Calculated properties

Task: estimate the DFT-PBEsol result for the hafnium nickel sulfide HfNi4S4 (space group I-42m, no. 121) (+1% isotropic strain within the (110) plane).
Answer: atomic volume 16.2 Å3/atom

Q: What does MACE-MPA-0 (machine-learned potential) give for Sc2AsSb (space group Imma, no. 74)?
A: The atomic volume is 23.1 Å3/atom.

Task: estimate the DFT (r2SCAN) result for the titanium niobium silicide Ti2Nb2Si3 (space group R-3m, no. 166).
Answer: density of states N(E) averaged over approximately EF ± 0.2 eV 0.453 states/eV per atom

Q: What does DFT-PBEsol give for the Sc-Co-Rh-Pt compound Sc3CoRh2Pt6 (space group C2/m, no. 12) (-1.2% isotropic strain within the (001) plane)?
A: The density of states N(E) averaged over approximately EF ± 0.4 eV is 0.843 states/eV per atom, the spin polarization near EF is -16.89 %, the highest spin moment of any atom is 1.410 μB, the E(ε) − E(0) is 6.331 meV atom⁻¹ and the half-trace of the in-plane stress tensor (compression negative) is -5.832 GPa.

Task: estimate the SOGGA result for C4H5N3O2 (space group P1, no. 1).
Answer: directionally averaged hole effective mass (harmonic mean) 1.763 mₑ

Task: estimate the DFT (r2SCAN) result for SrCaS2O8 (space group R-3, no. 148) (under uniaxial strain of -0.8% in the [0001] direction).
Answer: electron effective mass m* 0.48 mₑ

Q: What does WC give for the barium gold oxide BaAu2O2 (space group I41/amd, no. 141)?
A: The directionally averaged hole effective mass (harmonic mean) is 0.376 mₑ, the GH is 17.85 GPa, the Hill Young's modulus EH is 49.63 GPa, the C11 is 102.7 GPa and the C12 is 33.36 GPa.

Task: estimate the v2-sregTM result for the Mn-In-Al compound Mn5In2Al (space group I4/mmm, no. 139).
Answer: density of states N(E) averaged over approximately EF ± 0.2 eV 0.572 states/eV per atom, spin polarization near EF -25.33 % and highest spin moment of any atom 2.496 μB

Task: estimate the hybrid DFT (HSE06) result for PbSrBiSbO6 (space group F-43m).
Answer: atomic volume 15.2 Å3/atom

Q: What does DFT-PBEsol give for the tin nickel sulfide SnNi3S4 (space group P-43m, no. 215) (remark: without LO-TO splitting)?
A: The highest Γ-point phonon frequency is 331 cm^-1.

Q: What does SevenNet-0+D3(BJ) (machine-learned potential) give for the lanthanum scandium aluminum oxide La2ScAlO6 (space group C2/m, no. 12)?
A: The atomic volume is 12.0 Å3/atom.

Q: What does DFT-PBEsol give for the Fe-Co-Pd compound Fe2CoPd9 (space group P4/mmm, no. 123)?
A: The net magnetic moment μ is 0.98 μ_B/atom.